Calculated properties

Q: What does MACE-MPA-0 (machine-learned potential) give for RhCo2 (P-6m2)?
A: The cell volume per atom is 12.3 Å³/atom.

Q: What does PBE give for Ta2O5 (Pmm2) (+1% biaxial strain in the (001) plane)?
A: The lattice parameter along the a axis is 3.905 Å, the lattice parameter b is 7.490 Å, the unit cell dimension c is 6.195 Å, the theoretical density is 8.100 g/cc, the average distance from each atom to its closest neighbor is 1.956 Å and the shortest Ta–X distance (X in the first shell) is 1.929 Å.
Experimentally, unstrained Ta2O5 (phase not stated) has a density of 8.2 g/cm³ (printed as specific gravity).

Q: What does GLLB-SC give for GaAlN2 (Cm) (-1.2% biaxial strain in the (100) plane)?
A: The CBM effective mass is 0.26 mₑ.

Q: What does PBEsol give for tetragonal ordered CsCl0.5Br0.5 (P4mm)?
A: The CBM effective mass is 0.33 mₑ.

Q: What does PBE give for monoclinic Sn3Si2GeSe12 (P2) (at a pressure of 2.5 GPa) (remark: without LO-TO splitting)?
A: The highest-frequency Γ mode without LO–TO splitting is 421 cm^-1.

Task: estimate the r2SCAN result for rhombohedral Ti2SiN (R-3m) ((11-20) plane strained biaxially by +2.25%, remaining dimensions unchanged).
Answer: average distance from each atom to its closest neighbor 2.263 Å, shortest Si–X distance (X in the first shell) 2.764 Å and d_max from Si to its first coordination shell 3.035 Å

Q: What does TPSS give for tetragonal ordered Rb0.5K0.5NbO3 (P4/mmm) (uniaxial strain ε = +1.6% along [001])?
A: The CBM effective mass is 0.39 mₑ.

Q: What does MACE-MPA-0+D3(BJ) (machine-learned potential) give for trigonal ordered Mg0.5Zn0.5O (P3m1)?
A: The cell volume per atom is 12.0 Å³/atom.